rev-vdW-DF2 gives Hg replacing Ga (Hg_{Ga}) in In3GaSe4 in P3m1, trigonal (1 in 4) a substitution energy E_sub of 0.96 eV.

HSE06 gives Bi replacing Sb (Bi_{Sb}) (4-fold site) in BaPdZnSb2 in Cmme, orthorhombic (1 in 12) a substitution energy E_sub of 0.31 eV.

GW (G0W0@HSE06) gives Hf2ZrS4Se2 in P3m1, trigonal a calculated largest gap near E_F of 1.479 eV and a calculated occupied-unoccupied gap of 1.479 eV.

HSE06 predicts that Te replacing Zn (Te_{Zn}) in sphalerite (ZnS) (1 in 16) (remark: doubtful: it includes the strain energy of another functional's geometry) has a substitution energy E_sub of 4.14 eV.

r2SCAN gives a neutral Pd vacancy (V_{Pd}) (14-fold site) in YPd4Al3 in R-3m, rhombohedral (32-atom cell, from the pure elements) a ΔE_f of 1.99 eV.

TASK predicts that a neutral W vacancy in WRu3Si2 in P4/mmm (24-atom cell) has an electronic DOS in a window of about ±0.4 eV centered on the Fermi energy of 0.394 states/eV per atom.

HSE06 predicts that the (010) facet of Hg2Zn3S4Se in Cm, monoclinic (3.9 Å film) has a calculated lowest direct band-gap energy E_dir of 2.922 eV.

r2SCAN gives the (010) facet of RhSn4 in Ccce, orthorhombic (11.5 Å film) a mean NN distance of 2.725 Å, a separation of the film's two opposite outermost atomic planes of 8.883 Å and a shortest interatomic distance of 2.681 Å.

r2SCAN+SOC predicts that the (110) facet of Zr4Zn3Al in P4/mmm, tetragonal (8.6 Å film) has an electronic DOS in a window of about ±0.2 eV centered on the Fermi energy of 0.887 states/eV per atom.

MACE-MPA-0 (machine-learned potential) gives RhGa4Al in I4/mcm a VRH shear modulus G of 39.86 GPa, a Hill Young's modulus E_H of 103.7 GPa, a stiffness matrix element C11 of 132.4 GPa, a stiffness matrix element C12 of 56.03 GPa, a stiffness matrix element C13 of 52.44 GPa and a stiffness matrix element C33 of 205.1 GPa.

r2SCAN+rVV10 predicts that Sc4Co2Au in R-3m, rhombohedral has a mean atomic volume of 17.7 Å^3/atom.

optB88-vdW gives the (010) facet of K2PbSSe in P21/m, monoclinic (10.8 Å film) (remark: doubtful: it includes the strain energy of another functional's geometry) a specific surface energy of 0.37 J/m^2.

PBEsol gives the (10-10) facet of ScS in P63/mmc, hexagonal (9.2 Å film) a workfunction of 3.67 eV.

r2SCAN gives Fe4PdPt4 in I4/mmm, tetragonal (remark: doubtful: the cell's symmetry or starting geometry may have kept it from a lower structure) a ΔH_f of -0.22 eV atom⁻¹.

HSE06 gives the (001) surface of Mg3PdZn in C2/m (11.3 Å film) (remark: doubtful: it includes the strain energy of another functional's geometry) a specific surface energy of 1.12 J/m^2.

HSE06 gives TlSbO4 in Cmmm, orthorhombic a calculated band gap E_g of 1.04 eV.

LAK gives Tl3AgH4 in Imm2, orthorhombic (remark: doubtful) a hole conductivity effective mass (directional harmonic mean) of 0.449 m_0.

PBEsol gives a neutral Ac vacancy in NaAcFeH6 in P3m1 (54-atom cell) a net magnetic moment of the simulation cell (spin only) of 3 μB and a highest spin magnetic moment among all atomic sites of 0.610 μB.

r2SCAN-L predicts that W2Rh9Zn in P4/mmm has an electronic DOS in a window of about ±0.4 eV centered on the Fermi energy of 0.769 states/eV per atom.

PBEsol predicts that the (001) facet of YInGaN3 in P21, monoclinic (10.6 Å film) has a specific surface energy of 1.47 J/m^2.

HSEsol predicts that the (100) facet of Au4Ag3In2 in C2/m, monoclinic (8.8 Å film) has a calculated band gap E_g of 0.00 eV.

MACE-MPA-0 (machine-learned potential) gives a neutral Y vacancy (V_{Y}) in Y3NiAl3Ge2 in P31m, trigonal (27-atom cell, from the pure elements) a ΔE_f of 2.89 eV.

PBEsol gives the (110) facet of Rb2OsF6 in Fm-3m, cubic (12.2 Å film) a workfunction of 4.29 eV.

HSE06 predicts that the (100) facet of Pb2HfRuO6 in I4/m, tetragonal (11.3 Å film) has a magnetic moment per atom of 0.20 μB/atom.